Calculations on the point defect V_Co[0] in trigonal Co3Ti3Ge2Si (P3, trigonal) (27 atoms per supercell) with AM05 yield a density of states within about 0.4 eV of the Fermi energy of 0.732 states/eV per atom. With vdW-DF-cx, we obtain for CoAu3Cu2Sn6 (P-3m1) a density of states within about 0.4 eV of the Fermi energy of 0.446 states/eV per atom. With r2SCAN meta-GGA, we obtain for tetragonal In2Ni4ReMn (P4/mmm, tetragonal) a density of states within about 0.4 eV of the Fermi energy of 0.674 states/eV per atom, a spin polarization around the Fermi energy of -10.75 % and a max. atomic spin moment m_s of 3.932 Bohr magnetons. With optB88-vdW, we obtain for Fe3Co2Ni (P4/mmm) a density of states within about 0.4 eV of the Fermi energy of 1.043 states/eV per atom, a spin polarization around the Fermi energy of -70.31 % and a max. atomic spin moment m_s of 2.740 Bohr magnetons. With LAK, we obtain for rock salt EuS a density of states within about 0.4 eV of the Fermi energy of 0.557 states/eV per atom, a spin polarization around the Fermi energy of 84.55 % and a max. atomic spin moment m_s of 6.465 Bohr magnetons. Calculations on hexagonal VCsF4 (P-62m, hexagonal) with DFT-LDA yield a density of states within about 0.4 eV of the Fermi energy of 0.475 states/eV per atom, a spin polarization around the Fermi energy of 99.92 % and a max. atomic spin moment m_s of 1.444 Bohr magnetons. With GGA-PBE, we obtain for the point defect Si_Ge[0] in orthorhombic ordered PtGe0.5Si0.5 (Pmma, orthorhombic) (32 atoms per supercell) a density of states within about 0.4 eV of the Fermi energy of 0.181 states/eV per atom. Calculations on the point defect Ge_Si[0] in cubic Si4GeC3 (P-43m, cubic) (32 atoms per supercell) with GGA-PBEsol (remark: doubtful) yield a density of states within about 0.4 eV of the Fermi energy of 0.116 states/eV per atom.